DFT results

| Crystal | Symmetry | Case | Theory | Remark | Result |
|---|---|---|---|---|---|
| amorphous In-Ga oxide (In:Ga = 1:1) | - | In atom (bonded to 6 O; 2.61 Å from the defect) at interstitial H (charge -1; as a hydroxyl; nearest metals Ga at 2.6 Å, In at 2.6 Å, In at 2.6 Å, In at 2.7 Å and In at 3.2 Å) | HSE06 on r2SCAN geometries | such values missed their lab check, which had only other elements; a learned potential made the glass; it may ionize in a larger cell; metals trap two of the electrons, and in HSE06 such forms are almost never as stable as charge +1 | ¹¹⁵In nuclear quadrupole coupling constant (C_Q) 244 MHz |
| α-cristobalite SiO2(101) surface with 4.9 single silanol groups per nm² | - | Si atom (bonded to 2 Cl, and to O of the surface) of intact adsorbed SiCl2, adsorbed at a surface density of 0.61 × 10¹⁴ per cm² | PBEsol ΔSCF on r2SCAN+rVV10 geometries | its lab check passed, but had no case like this; at best metastable, as a reacted form is lower | Si 2p3/2 core-level binding energy (CLBE, from the surface's pre-adsorption vacuum level, aligned to one measured peak) 107.80 eV; Si 2p3/2 chemical shift referenced to the substrate's own Si 2p3/2 line -0.61 eV |
| hydroxylated m-HfO2(-111) with terminal and bridging OH coverages of 2.3 and 2.3 nm⁻² | - | surface O atom (bonded to 3 Hf, and to Hf of the adsorbate; 1.5 Å below the adsorbate-free surface's top heavy atom) beside the adsorbed product of the step O-H* + O-Hf(NMe2)3* → (O)2Hf(NMe2)2* + HNMe2 (earlier: Hf(NMe2)4 binds at O-H and loses NMe2 as HNMe2), adsorbed at a surface density of 0.76 × 10¹⁴ per cm² | r2SCAN ΔSCF on r2SCAN+rVV10 geometries | its lab check passed, but had no case like this; the product may have lower forms | O 1s core-level binding energy (CLBE, from the surface's pre-adsorption vacuum level, aligned to one measured peak) 535.33 eV; O 1s chemical shift referenced to the substrate's own O 1s line 0.13 eV; initial-state term of ΔEB(O 1s) relative to the substrate line 0.10 eV; relaxation contribution to the O 1s chemical shift with respect to the substrate peak 0.03 eV |
| GaP | P63mc | I1 stacking fault on (0001) | r²SCAN | not checked against measurements | fault energy per unit area -27.4 mJ/m²; unrelaxed fault energy -26.4 mJ/m² |
| substitutional Ga at a lattice site 4.0 Å below the ferromagnetic Co(0001) surface | - | - | rev-vdW-DF2 | - | z(Ga) − z(top atoms of clean surface) -3.94 angstrom; shift of Ga from its lattice site 0.03 angstrom; distance from the gallium atom to its nearest cobalt neighbor 2.50 angstrom; Bader charge of the gallium atom 0.24 e; change in the slab's magnetic moment -3.0 μB; maximum host-atom displacement 0.06 angstrom |
| ferroelectric Pca2_1 HfO2(001) film sandwiched between Mo-terminated MoN(0001) electrodes under short-circuit conditions | - | 8 cation planes thick, NiAs-type MoN strained to fit the film, abrupt single-domain model, polarization counted from cubic fluorite, at the interface that the polarization points toward | r2SCAN+rVV10 | not checked against measurements; the electrode is strained by up to 5.7% | height of the first electrode layer above the film's outermost cations 2.52 angstrom; vertical buckling in the electrode's terminating layer at the interface 0.21 angstrom; net Bader charge on the half of the electrode adjacent to the interface 0.15 e/nm²; average net Bader charge of the outermost O in the film -1.25 e; maximum vertical offset Δz of the film's O from its outermost cations (positive toward the electrode) 0.88 angstrom |
| tetragonal TiH2 | - | geometry optimized at the r²SCAN level | PBEsol + Boltzmann transport with a constant mean free path | not checked against measurements | [ρ(B) − ρ(0)]/ρ(0) (orbital, B ⊥ J, mean of three axes, Bλ = 100 T nm) 1.3 %; [ρ(B) − ρ(0)]/ρ(0) (orbital, B ⊥ J, mean of three axes, Bλ = 1000 T nm) 56 %; ordinary (orbital) longitudinal magnetoresistance averaged over three axes at a field–mean-free-path product of 100 T nm 0.68 %; ordinary (orbital) longitudinal magnetoresistance averaged over three axes at a field–mean-free-path product of 1000 T nm 19 % |
| single Cu impurity on a lattice site in the uppermost plane of the stepped (321) surface of Mo | - | - | RPBE on rescaled rev-vdW-DF2 geometries | the same calculation in rev-vdW-DF2 missed its lab check on pure metals; run without spin, though it may be magnetic | substitution energy of Cu for Mo relative to bulk Cu and bulk Mo -0.27 eV; ΔE_seg (this site minus the equivalent site at 4.0 Å depth) -1.33 eV |
| Me2O adsorbed on bare Cu(111) | - | undissociated, 1.14 molecules/nm² | r2SCAN+rVV10 | - | deformation energy of the surface 0.04 eV; adsorbate distortion energy 0.02 eV; E_int between the deformed adsorbate and surface -0.67 eV; nonlocal correlation contribution to the adsorption energy (dispersion) -0.29 eV |
| amorphous In-Ga-Zn-O (In:Ga:Zn = 2:1:3) | - | Zn atom (bonded to 4 O; to 5 O without the defect; 3.77 Å from the defect) at interstitial H (charge +1; as a hydroxyl; nearest metals Zn at 2.3 Å, In at 2.3 Å, Zn at 2.4 Å, Ga at 2.7 Å and Zn at 3.0 Å) | r²SCAN | not checked against measurements; a learned potential made the glass; without the cell's charged background, about 0.2 eV higher per unit of positive charge; with the core hole its sign may differ | initial-state chemical shift of the Zn 1s binding energy from its mean in the defect-free film -0.37 eV; initial-state Zn 1s core-level binding energy shift relative to the same atom in the defect-free structure 0.05 eV |
| amorphous In-Ga-Zn-O (In:Ga:Zn = 10:1:1) | - | In atom (with a share of the trapped electrons; neighbours O at 2.13, 2.14, 2.35 and 2.55 Å; nearest metal In at 2.91 Å; 5.1 Å from the defect) at an O vacancy holding one H (charge -1; as H on metal; the missing O was bonded to 4 In; nearest metals In at 2.2 Å, In at 2.2 Å, In at 2.2 Å, In at 2.3 Å and In at 3.6 Å) | HSE06 on r2SCAN geometries | such values missed their lab check, which had only other elements; a learned potential made the glass; it may ionize in a larger cell; metals trap two of the electrons, and in HSE06 such forms are almost never as stable as charge +1 | ¹¹⁵In nuclear quadrupole coupling constant (C_Q) 379 MHz; electric-field-gradient (EFG) asymmetry η 0.85 |
| V_Si near SiO2/4H-SiC on the polar (0001) and (000-1) faces | - | C-coordinated site (CN = 4) in 4H-SiC, d = 3.8 Å from interface 2, (000-1) C face in contact with SiO2 | HSE | one site in one model; the defect moves or rebonds away from this site; this method missed its lab check | ε_vert(+2 → +1) − E_VBM of 4H-SiC 1.62 eV; E_relax after vertical transition (+2 → +1) 0.38 eV; ε_vert(+1 → +2) − E_VBM of 4H-SiC 0.86 eV; E_relax after vertical transition (+1 → +2) 0.37 eV; ΔQ = (Σ mi ΔR_i²)^½ between charge states +2 and +1 0.7 amu^½ Å |
| Ti in place of one Si atom in the top plane of the Si-terminated IrSi(011) surface | - | axes b < a < c | rev-vdW-DF2 | - | z(Ti) − z(top atoms of clean surface) 0.38 angstrom; shift of Ti from its lattice site 0.40 angstrom; distance from the titanium atom to its nearest iridium neighbor 2.49 angstrom; distance from the titanium atom to its nearest silicon neighbor 2.76 angstrom; Bader charge of the titanium atom 1.29 e; maximum host-atom displacement 0.21 angstrom |
| P21/c monoclinic phase of HfO2 with Mg dopants at 9.38% of cation sites and charge-neutralizing O vacancies at 4.69% of sites | - | fully relaxed, single Hf29Mg3O61 SQS | HSE | not checked against measurements | shortest cell edge in the pseudocubic setting 5.135 angstrom; intermediate edge length of the pseudocubic cell 5.135 angstrom; longest cell edge in the pseudocubic setting 5.285 angstrom |
| gas-phase reaction Si(CH3)3(OH) → Si(CH3)2(OH) + CH3 | - | - | r2SCAN+rVV10//PBE0-D3(BJ) | not checked against measurements | reaction enthalpy at 298 K 361.2 kJ mol⁻¹ |
| amorphous In-Ga-Zn oxide (In:Ga:Zn = 4:1:1) | - | O atom (of a hydroxyl; neighbours Zn at 1.99 Å (which has 5 O), Ga at 2.07 Å (5 O), In at 2.24 Å (6 O); H at 1.025 Å; 1.03 Å from the defect) at interstitial H (charge +1; as a hydroxyl; nearest metals Zn at 2.3 Å, In at 2.6 Å, Ga at 2.7 Å, In at 2.7 Å and In at 2.9 Å) | LAK on r2SCAN geometries | such values missed their lab check; a learned potential made the glass; includes a lasting rearrangement of the glass | C_Q(¹⁷O) -3.19 MHz; electric-field-gradient (EFG) asymmetry η 0.65 |
| InGaZnO4 in a low-density amorphous state at 5.24 g/cm³ | - | O atom (bonded to 2 In and 2 Ga; to 1 In and 2 Ga without the defect; 2.70 Å from the defect) at an O vacancy holding one H (charge -1; as H on metal; the missing O was bonded to 2 Ga and 1 Zn; nearest metals Zn at 1.5 Å, Ga at 1.7 Å, Ga at 2.1 Å, In at 3.3 Å and In at 3.8 Å) | HSE06 on r2SCAN geometries | such values missed their lab check; a learned potential made the glass; metals trap two of the electrons, and in HSE06 such forms are almost never as stable as charge +1 | C_Q(¹⁷O) -3.02 MHz |
| Ni substituting for one Si atom in the top layer of the Co/Si-terminated CoSi(100) surface | - | - | BEEF-vdW on rescaled rev-vdW-DF2 geometries | the same calculation in rev-vdW-DF2 missed its lab check on pure metals; the clean slab may be magnetic; magnetic, but relaxed without spin | Ni-for-Si replacement energy (reference states: ferromagnetic solid for Ni, elemental solid for Si) 1.62 eV |
| non-crystalline TiO2 with 4.1 surface OH groups per square nanometer | - | reaction [C5H7O2]* + MoCl5 → Cl* + [C5H7O2]MoCl4* at a full inhibitor layer of acetylacetone (enol) (bound by Hacac + OH* → C5H7O2* + H2O; 2.0 per nm²), 1.46 nm² supercell, gas pressure 10 Pa | transition-state theory on optB88-vdW//r2SCAN+rVV10 | not checked against measurements; from a constrained structure, not a true saddle; one patch of a glass that a learned potential made; the constraint may raise the top; with estimated vibrations | lg(k/s⁻¹) for the reaction starting from the adsorbed state, 400 °C 9.6 |
| Au2TiAl | Fm-3m | - | r²SCAN | the lattice has imaginary phonons at 295 K in one or more functionals | a-axis length 6.412 angstrom |
| interstitial O in amorphous In-Ga-Zn-O with an In:Ga:Zn atomic ratio of 1:2:1 | - | peroxide dumbbell when relaxed at charge 0, O–Zn 2.03 Å and O–In 2.17 Å at one end, O–In 2.18/2.25/2.52 Å at the other | HSE06 (relaxed in HSE06) | a learned potential made the glass; not checked against measurements, and a related check on crystals missed; one site in one model | effective correlation energy U -0.43 eV |
| Ba-doped anatase TiO2 with 1 Ba substituting for Ti and 1 oxygen vacancy per 16 formula units | - | space group P1, fully optimized lattice, most stable atomic arrangement found, axes referred to ideal anatase with a ≤ b | PBEsol on r2SCAN+rVV10 geometries | not checked against measurements; the anatase cell is partly reconstructed | mean Born effective charge Z*aa of Ti 6.31 e; avg. Ti Born effective charge (BEC, bb component) 5.97 e; mean Z*cc(Ti) 5.46 e; mean Born effective charge Z*aa of Ba 3.25 e; avg. Ba Born effective charge (BEC, bb component) 2.86 e; mean Z*cc(Ba) 2.92 e |
| Ni | Fm-3m | Ge on Ni's site at the 1/2⟨110⟩ edge dislocation, Burgers vector 1/2⟨110⟩, line along ⟨112⟩, glide plane (111), one defect per 8.7 Å of line | r2SCAN on RPBE geometries | this method missed its lab check | binding energy to the dislocation (positive = attractive) 0.24 eV |
| β-Si3N4 | - | O_{N}-O_{N} pair, charge 0, C1 symmetry, atom: the defect's O with the shorter distance to its nearest Si, with 2 Si as neighbours | r²SCAN | the structure may be metastable in r2SCAN | ∠(Si–O–Si) 148 degrees |
| one Na atom on free-standing pristine monolayer 1T-SnS2 | - | where it lands | r2SCAN+rVV10 | the spin state depends on the k-mesh | Hirshfeld magnetic moment of Na 0.01 μB; N↑ − N↓ 1 μB |
| dissociation of adsorbed NH2 into adsorbed NH and H on the Al/Rh-terminated RhAl(110) surface | - | - | harmonic transition-state theory on rev-vdW-DF2 | this method missed its lab check on barriers | log10(k1/s⁻¹), forward step, T = 200 °C 4.9; log10(k1/s⁻¹), forward step, T = 300 °C 6.4; log10(k1/s⁻¹), forward step, T = 400 °C 7.4; common logarithm of the rate constant of the back reaction in s⁻¹ per site, at 300 °C and unit coverages 2.8 |
| Ti(CH3CH(CH3)OH)(CH3CH(CH3)O)3(NH2) adsorbed on N/Ti-terminated TiN(100) | - | - | RPBE//rev-vdW-DF2 | the same calculation in rev-vdW-DF2 missed its lab check | formation energy relative to Ti(s), CH4(g), H2O(g), NH3(g) and H2(g) 6.70 eV |
| aqueous cleavage of the Si-O bond of SiF2-O in the ring SiF2O(SiH2O)2 (a cluster model of strained SiO2) by water | - | extra explicit H2O: 3, medium: pure water, mechanism: associative | ωB97M-V/SMD//B3LYP-D4 | this method missed its lab check | in vacuo electronic energy contribution to the free energy of activation at 25 °C 71.4 kJ mol⁻¹; continuum solvation component of the Gibbs free energy barrier at 25 °C -76.2 kJ mol⁻¹; zero-point vibrational energy (ZPVE) contribution to the Gibbs energy of activation at 25 °C -3.3 kJ mol⁻¹; thermal enthalpy term ΔH‡_therm of the Gibbs energy of activation at 25 °C -0.7 kJ mol⁻¹; ΔG‡ − ΔH‡ at 25 °C (entropic term, −TΔS‡) 45.2 kJ mol⁻¹ |
| amorphous ternary oxide containing gallium and zinc in a mole ratio of 1 to 2 | - | Ga atom (with a share of the trapped electrons; neighbours O at 1.86, 1.88 and 2.12 Å; nearest metal Zn at 2.49 Å; 1.48 Å from the defect) at an O vacancy (charge 0; the missing O was bonded to 1 Ga and 2 Zn; nearest metals Zn at 1.4 Å, Ga at 1.5 Å, Zn at 2.2 Å, Ga at 3.2 Å and Ga at 3.5 Å) | HSE06 ΔSCF on r2SCAN geometries | not checked against measurements; a learned potential made the glass | ΔBE(Ga 2p) relative to the Ga mean in the defect-free film -0.47 eV |
| aqueous cleavage of the Si-H bond of Si(SiH3)3-H (a cluster model of silicon) by OH⁻ with N(CH3)4⁺ | - | microsolvated by 3 additional H2O, c(preassociated etchant) = 1 mol/L, associative path | ωB97M-V/C-PCM//B3LYP-D4 | this method missed its lab check; the change with temperature is unreliable | log10(k_Eyring/s⁻¹) per bond at 80 °C with 1 mol/L pre-associated etchant 1.2 |
| Mo3Si | Pm-3n | P_{Mo} | r²SCAN | not checked against measurements | relative formation energy of P (most stable site = 0) under extreme Mo-rich conditions, at which a native defect forms at no energy cost 3.31 eV; relative formation energy of P (most stable site = 0) under extreme Si-rich conditions, at which a native defect forms at no energy cost 0.00 eV; formation energy relative to the most stable P site, at the midpoint of the chemical potential range 1.36 eV |
| C-type Sc2O3 | - | As_{O} | HSE | an unsure finite-size correction; a charge may not be stable; the host's gap may be too narrow; not checked against measurements | (+4/+5) thermodynamic transition level above the valence band edge 1.86 eV; (+4/+5) thermodynamic transition level below the conduction band edge 3.85 eV |